DFT results

MoSSe, free-standing 2D crystal by r²SCAN → mean nearest-neighbour distance 2.464 Å, height difference Δz between the highest and lowest atoms 3.456 Å, cell length a 3.241 Å, b 5.637 Å, mean distance d_avg of the 6 nearest atoms from the Mo site 2.486 Å
monoclinic indium metaphosphate (Cc), (001) biaxial strain, ε_∥ = -1.5%, ε_⊥ = 0 by r²SCAN → mean nearest-neighbour distance 1.552 Å, shortest bond length from O to its first coordination sphere 1.475 Å, distance from O to its farthest first-shell neighbor 1.592 Å